Calculated properties

[PET-OMat-S (machine-learned potential)] LaNiNb2O7Br (P4/mmm) (remark: without LO-TO splitting): ω_max(Γ) = 965 cm^-1
[rev-vdW-DF2] Cu2N2C2SO (Pm) (remark: without LO-TO splitting): ω_max(Γ) = 2200 cm^-1
[MACE-MPA-0 (machine-learned potential)] ZrRu3Ge2Si2 (Pm) (remark: without LO-TO splitting): ω_max(Γ) = 331 cm^-1
[SOGGA] LaPdAs (P-6m2) (remark: without LO-TO splitting): ω_max(Γ) = 221 cm^-1